Calculated properties

Mo(110), with half a layer of O in threefold hollows (2×1), surface Mo atom (bonded to O and 10 Mo, and to O of the adsorbate; 1.1 Å below the adsorbate-free surface's top heavy atom) beside intact adsorbed Mo(CO)6, coverage 0.89 per nm²
functional: PBEsol ΔSCF on r²SCAN+rVV10 geometries
remark: its lab check passed, but had no case like this; at best metastable, as a reacted form is lower
core-level Mo 3d5/2 binding energy (from the Fermi level, calibrated to one measured line): 228.05 eV
core-level Mo 3d5/2 binding-energy shift (relative to the substrate's own line): 0.16 eV